Simulation summary

At the SevenNet-0 (machine-learned potential) level, MoSiC2 (P-4m2) (remark: without LO-TO splitting) shows a top zone-centre optical mode of 685 cm⁻¹. Experiment gives unstrained PbSe (rock-salt, Fm-3m) a zone-centre TO phonon of 5.5 meV. According to DFT (LDA), rock-salt lead monoselenide (#225) (-2.4% biaxial strain in (001), no Poisson relaxation) (remark: without LO-TO splitting) has a top zone-centre optical mode of 74 cm⁻¹. According to DFT-PBEsol, NbO (Pm-3m) (at 1.5 GPa) (remark: without LO-TO splitting) has a top zone-centre optical mode of 517 cm⁻¹. At the PET-OMat-S (machine-learned potential) level, Ag3Rh (P-6m2) (remark: without LO-TO splitting) shows a top zone-centre optical mode of 189 cm⁻¹. At the MEAM (force field) level, α-Ti (P63/mmc) (at 5 GPa) (remark: without LO-TO splitting) shows a top zone-centre optical mode of 277 cm⁻¹. At the PET-OMat-S (machine-learned potential) level, Mo3Ag (Pm-3m) (remark: without LO-TO splitting) shows a top zone-centre optical mode of 220 cm⁻¹. According to DFT-PBEsol, GaAlSb2 (P-4m2) (at 2 GPa) (remark: without LO-TO splitting) has a top zone-centre optical mode of 338 cm⁻¹. According to PET-OMAD-S (machine-learned potential), HfPd2Si2 (I4/mmm) (remark: without LO-TO splitting) has a top zone-centre optical mode of 567 cm⁻¹.